Simulation summary

HSE06 on r²SCAN geometries run on low-density amorphous InGaZnO4 (4.75 g/cm³), Zn atom (bonded to 5 O at 1.94 to 2.18 Å), melt-quench model no. 3, without defects (remark: such values missed their lab check; a learned potential made the glass; the sign means little, as η is near 1) finished: zinc-67 quadrupolar coupling C_Q = 9.0 MHz
HSE06 on r²SCAN geometries run on In-Zn-O in the amorphous phase (In:Zn at. ratio 1:1), Zn atom (bonded to 4 O; 3.53 Å from the defect) at an O vacancy (charge +2; the missing O was bonded to 3 In and 1 Zn; nearest metals Zn at 2.1 Å, In at 2.4 Å, In at 2.6 Å, In at 2.7 Å and Zn at 2.8 Å) (remark: such values missed their lab check; a learned potential made the glass) finished: zinc-67 quadrupolar coupling C_Q = 34.0 MHz
DFT (r2SCAN) run on amorphous 5:1:6 indium-gallium-zinc oxide, Zn atom (bonded to 4 O; 3.47 Å from the defect) at interstitial H (charge -1; as a hydroxyl; nearest metals Zn at 2.3 Å, Zn at 2.4 Å, In at 2.7 Å, In at 2.7 Å and In at 3.1 Å) (remark: such values missed their lab check; a learned potential made the glass; metals trap two of the electrons, and in HSE06 such forms are almost never as stable as charge +1; includes a lasting rearrangement of the glass) finished: zinc-67 quadrupolar coupling C_Q = 19.5 MHz, quadrupolar asymmetry parameter η_Q = 0.88
HSE06 on r²SCAN geometries run on amorphous In-Ga-Zn oxide (In:Ga:Zn = 1:1:2), Zn atom (bonded to 4 O; to 5 O without the defect; 2.42 Å from the defect) at an O vacancy (charge +2; the missing O was bonded to 1 In, 1 Ga and 2 Zn; nearest metals Zn at 2.4 Å, In at 2.5 Å, Zn at 2.7 Å, Zn at 2.9 Å and Ga at 3.0 Å) (remark: such values missed their lab check; a learned potential made the glass; includes a lasting rearrangement of the glass) finished: zinc-67 quadrupolar coupling C_Q = 20.9 MHz